First-principles data

single gallium adatom supported on monolayer PtSe₂ in the 1T phase / rev-vdW-DF2 (remark: the same calculation in r2SCAN+rVV10 missed its lab check on barriers) / activation energy for adatom hopping along the easiest direction: 0.201 eV
one adsorbed Ge atom on an Mo(100) substrate / r2SCAN+rVV10 (remark: this method missed its lab check on barriers; the slab's magnetism may be an artefact) / activation energy for adatom hopping along the easiest direction: 1.675 eV / Ea for exchange with a surface atom: 1.960 eV
a single Pd adatom on 4H-SiC(0001), with one H on each top Si atom / PBEsol (remark: the same calculation in r2SCAN+rVV10 missed its lab check on barriers) / activation energy for adatom hopping along the easiest direction: 0.121 eV
a single W adatom on Ta(110) with Pd in a quarter of its top layer / RPBE (remark: not checked against measurements; the added element's arrangement is assumed) / activation energy for adatom hopping along the easiest direction: 1.187 eV / Ea for exchange with a surface atom: 0.911 eV
Al_1 on bare monoclinic ZrO₂(-111) / r2SCAN+rVV10 (remark: this method missed its lab check on barriers) / activation energy for adatom hopping along the easiest direction: 0.907 eV / activation energy for adatom hopping in the second easiest direction: 1.055 eV
single Pd adatom on one-layer MoSe₂ / rev-vdW-DF2 (remark: the same calculation in r2SCAN+rVV10 missed its lab check on barriers) / activation energy for adatom hopping along the easiest direction: 0.365 eV
a single Bi adatom on monolayer 1T-SnS2 / rev-vdW-DF2 (remark: the same calculation in r2SCAN+rVV10 missed its lab check on barriers) / activation energy for adatom hopping along the easiest direction: 0.438 eV
one adsorbed Hf atom on an Ru(10-10) substrate / PBEsol (remark: the same calculation in r2SCAN+rVV10 missed its lab check on barriers; the search for paths was incomplete) / activation energy for adatom hopping along the easiest direction: 0.073 eV / activation energy for adatom hopping in the second easiest direction: 1.296 eV
isolated Al adatom on strained Cu(100) (in-plane εxx = εyy = −3%) / r2SCAN+rVV10 (remark: not checked against measurements) / activation energy for adatom hopping along the easiest direction: 0.527 eV / Ea for exchange with a surface atom: 0.864 eV
a single W adatom on monolayer WSe2 under 1.5% of biaxial tension / HSE06//r2SCAN+rVV10 (remark: the same calculation in r2SCAN+rVV10 missed its lab check on barriers; the adatom is metastable, as it's lower once it enters or rearranges the surface) / activation energy for adatom hopping along the easiest direction: 0.180 eV
single W adatom on monolayer h-BN under 1.5% of biaxial tension / rev-vdW-DF2 (remark: the same calculation in r2SCAN+rVV10 missed its lab check on barriers; the saddle is unconfirmed; assumes that the spin changes freely along the path; functionals disagree on its spin) / activation energy for adatom hopping along the easiest direction: 0.067 eV
one adsorbed O atom on an Rh(100) substrate / PBEsol (remark: the same calculation in r2SCAN+rVV10 missed its lab check on barriers) / activation energy for adatom hopping along the easiest direction: 0.228 eV
one adsorbed Ag atom on an W(211) substrate / RPBE (remark: the same calculation in r2SCAN+rVV10 missed its lab check on barriers) / activation energy for adatom hopping along the easiest direction: 0.208 eV / activation energy for adatom hopping in the second easiest direction: 0.455 eV
a single S adatom on bare GaN(10-10) / r2SCAN+rVV10 (remark: this method missed its lab check on barriers; the search for paths was incomplete; assumes that the spin changes freely along the path) / activation energy for adatom hopping along the easiest direction: 1.368 eV
a single Cl adatom on bare wurtzite ZnO(10-10) / PBEsol (remark: the same calculation in r2SCAN+rVV10 missed its lab check on barriers) / activation energy for adatom hopping along the easiest direction: 0.278 eV / activation energy for adatom hopping in the second easiest direction: 1.172 eV
isolated Zr atom on the clean (101) surface of anatase-phase TiO₂ / PBEsol (remark: the same calculation in r2SCAN+rVV10 missed its lab check on barriers; the adatom is metastable, as it's lower once it enters or rearranges the surface) / activation energy for adatom hopping along the easiest direction: 1.803 eV
one adsorbed Y atom on an Pd(111) substrate / r2SCAN+rVV10 (remark: this method missed its lab check on barriers; the slab's magnetism may be an artefact) / activation energy for adatom hopping along the easiest direction: 0.105 eV
a single Cu adatom on Al(111) under 3% of biaxial compression / PBEsol (remark: not checked against measurements) / activation energy for adatom hopping along the easiest direction: 0.024 eV / Ea for exchange with a surface atom: 0.512 eV
a single Al adatom on bare MgO(100) / r2SCAN+rVV10 (remark: this method missed its lab check on barriers) / activation energy for adatom hopping along the easiest direction: 0.468 eV
individual niobium atom on otherwise adsorbate-free NiSi(010) (Pnma indexing, smallest lattice constant b) / RPBE (remark: the same calculation in r2SCAN+rVV10 missed its lab check on barriers; the thin slab distorts; the surface is metastable, as it has a lower form) / activation energy for adatom hopping along the easiest direction: 1.949 eV
isolated B adatom on clean, distorted cubic TaN(100) / RPBE (remark: the same calculation in r2SCAN+rVV10 missed its lab check on barriers; the adatom is metastable, as it's lower once it enters or rearranges the surface; it may sink or react before it hops; a soft, vacancy-free slab, unlike the real crystal) / activation energy for adatom hopping along the easiest direction: 2.007 eV / activation energy for adatom hopping in the second easiest direction: 2.197 eV
Sn_1 on clean RuAl(110) / rev-vdW-DF2 (remark: the same calculation in r2SCAN+rVV10 missed its lab check on barriers) / activation energy for adatom hopping along the easiest direction: 0.700 eV
a single Co adatom on Mg(0001) / RPBE (remark: the same calculation in r2SCAN+rVV10 missed its lab check on barriers) / activation energy for adatom hopping along the easiest direction: 0.041 eV
a single Ti adatom on Re(0001) / r2SCAN+rVV10 (remark: this method missed its lab check on barriers) / activation energy for adatom hopping along the easiest direction: 0.176 eV